First-principles data

1. Nb$_4$SiC$_2$S [P$\bar{6}$m2]: r2SCAN states at the Fermi level 0.42 per eV per atom
2. Cu$_2$NiPS$_4$ [I$\bar{4}$]: r2SCAN shifted to the HSE06 gap refractive index at long wavelengths 3.11, electronic permittivity 9.70, refractive index at 589 nm 3.41, birefringence at long wavelengths 0.142, birefringence at 589 nm 0.456, onset of direct absorption at 1 per μm 1.74 eV
3. Rb$_2$AuH$_3$ [C2/c]: r2SCAN mean electron effective mass 0.50 electron masses
4. Cs$_6$CdBr$_8$ [Fm$\bar{3}$m]: r2SCAN+rVV10 electron density of states mass 0.53 m_e, effective density of conduction states at 300 K 9.8e+18 per cm³, distance to the next conduction band 1.64 eV, hole mass 13 m_e, hole density of states mass 24 m_e, effective density of valence states at 300 K 3e+21 per cm³
5. Rb$_2$CaSi$_4$O$_{10}$ [P$\bar{1}$]: r2SCAN field gradient Vzz (Ca) -2.42 ×10²¹ V/m², field gradient's asymmetry (Ca) 0.83, quadrupole coupling size (Ca) 2.39 MHz, highest NQR line (Ca) 0.473 MHz
6. Rh$_4$Ir$_2$Pt$_3$ [C2/m]: r2SCAN states at Fermi level with spin-orbit coupling 1.29 per eV per atom, cohesive energy with spin-orbit coupling 5.48 eV/atom
7. CaTi4(AsO4)6 [R-3]: r2SCAN volume 13.9 Å³ per atom
8. La4RuCl5 [C2/m], Ru-99 Mossbauer data: r2SCAN+rVV10 isomer shift against Ru metal (Ru) 0.46 mm/s, quadrupole coupling (Ru) 2.47 mm/s, field gradient Vzz (Ru) 31.8 ×10²¹ V/m², field gradient's asymmetry (Ru) 0.72